DFT results

compound & case & theory & remark & result \\
\hline
C$_{3}$H$_{3}$N$_{2}$⁻ binding to [Ir(H$_{2}$O)$_{6}$]³⁺ in water (giving [Ir(C$_{3}$H$_{4}$N$_{2}$)(OH)(H$_{2}$O)$_{4}$]²⁺ + H$_{2}$O) & ligand, in any protonation state: imidazole & r2SCAN-D4/SMD//B3LYP-D4 with 12 explicit outer waters & the same calculation in ωB97M-V/SMD missed its lab check; the method's mean absolute error on like measurements is 2.9 log units & log10 of the binding constant at 25 °C 25.5 \\
ligand exchange [Ge(H$_{2}$O)$_{4}$]²⁺ + C$_{2}$H$_{3}$O$_{2}$⁻ ⇄ [Ge(C$_{2}$H$_{4}$O$_{2}$)(OH)(H$_{2}$O)]⁺ + 2 H$_{2}$O in aqueous medium & ligand, in any protonation state: acetate & PBE0-D3(BJ)/SMD//B3LYP-D4 with 12 explicit outer waters & the same calculation in ωB97M-V/SMD missed its lab check; the method's mean absolute error on like measurements is 3.3 log units; a species may have a lower form & log10 of the binding constant at 25 °C 5.5 \\
aqueous equilibrium [Ce(H2O)8]³⁺ + C4H2O4²⁻ ⇌ [Ce(C4H2O4)(H2O)8]⁺ & ligand, in any protonation state: maleate & r2SCAN-D4/SMD//B3LYP-D4 with no outer waters & the same calculation in ωB97M-V/SMD missed its lab check; the method's mean absolute error on like measurements is 10.1 log units; Ce's f orbital was held fixed, which can move it by several kJ/mol & log10 of the binding constant at 25 °C 12.9 \\
aqueous complexation reaction [Ru(C$_{3}$H$_{4}$N$_{2}$)(H$_{2}$O)$_{5}$]2+ + C$_{3}$H$_{4}$N$_{2}$ = [Ru(C$_{3}$H$_{4}$N$_{2}$)$_{2}$(H$_{2}$O)$_{4}$]2+ + H$_{2}$O & ligand, in any protonation state: pyrazole & ωB97M-V/C-PCM//B3LYP-D4 with no outer waters & the same calculation in ωB97M-V/SMD missed its lab check & log10 of the binding constant at 25 °C 9.0 \\
[Pt(C$_{2}$H$_{3}$O$_{2}$)(H$_{2}$O)$_{3}$]⁺(aq) + C$_{2}$H$_{3}$O$_{2}$⁻(aq) ⇌ [Pt(C$_{2}$H$_{3}$O$_{2}$)$_{2}$(H$_{2}$O)$_{2}$](aq) + H$_{2}$O & ligand, in any protonation state: acetate & ωB97M-V/SMD//B3LYP-D4 with no outer waters & this method missed its lab check; the method's mean absolute error on like measurements is 9.3 log units & log10 of the binding constant at 25 °C 11.7; standard Gibbs energy of reaction at 25 °C -66.7 kJ/mol \\
aqueous complexation reaction [Zn(NH$_{2}$OH)$_{2}$(H$_{2}$O)$_{4}$]2+ + NH$_{2}$OH = [Zn(NH$_{2}$OH)$_{3}$(H$_{2}$O)$_{3}$]2+ + H$_{2}$O & ligand, in any protonation state: hydroxylamine & ωB97M-V/SMD//B3LYP-D4 with 12 explicit outer waters & this method missed its lab check; the method's mean absolute error on like measurements is 2.5 log units; a structure keeps a stray imaginary mode & log10 of the binding constant at 25 °C 1.3; standard Gibbs energy of reaction at 25 °C -7.2 kJ/mol \\
formation of [Pb(C$_{2}$H$_{3}$O$_{2}$)$_{2}$(H$_{2}$O)] and 2 H$_{2}$O from [Pb(C$_{2}$H$_{3}$O$_{2}$)(H$_{2}$O)$_{3}$]⁺ and C$_{2}$H$_{3}$O$_{2}$⁻ in aqueous solution & ligand, in any protonation state: acetate & ωB97M-V/C-PCM//B3LYP-D4 with no outer waters & the same calculation in ωB97M-V/SMD missed its lab check & log10 of the binding constant at 25 °C 11.4 \\
formation of [Cu(C$_{6}$H$_{8}$N$_{3}$O$_{2}$)(H$_{2}$O)] and 3 H$_{2}$O from [Cu(H$_{2}$O)$_{4}$]⁺ and C$_{6}$H$_{8}$N$_{3}$O$_{2}$⁻ in aqueous solution & ligand, in any protonation state: L-histidinate & r2SCAN-D4/SMD//B3LYP-D4 with 12 explicit outer waters & the same calculation in ωB97M-V/SMD missed its lab check; the method's mean absolute error on like measurements is 2.9 log units & log10 of the binding constant at 25 °C 10.9 \\